At the GGA-PBEsol level, Mg3PI3 (space group Pm) shows a shear modulus (VRH average) of 8.31 GPa, an isotropic Young's modulus in the Voigt–Reuss–Hill (VRH) scheme of 21.80 GPa, a ν (Hill average) of 0.312, a polycrystalline longitudinal elastic wave velocity vl of 2.991 km/s and an aggregate shear-wave velocity VS of 1.563 km/s.